DFT results

Task: estimate the r2SCAN+U result for monoclinic lanthanum cobalt oxide (La4CoO8) (space group No. 15).
Answer: second-order elastic constant C11 207 GPa, second-order elastic constant C12 38.0 GPa, second-order elastic constant C13 82.1 GPa, second-order elastic constant C22 208 GPa, second-order elastic constant C23 82.4 GPa and second-order elastic constant C33 216 GPa

Q: What does r2SCAN+U give for tetragonal strontium iron ruthenium oxide (Sr10FeRu4O20) (space group No. 87)?
A: The average volume of strontium atoms by Bader partitioning is 16.4 Å3, the average volume of iron atoms by Bader partitioning is 7.2 Å3, the average volume of ruthenium atoms by Bader partitioning is 10.0 Å3 and the average volume of oxygen atoms by Bader partitioning is 13.5 Å3.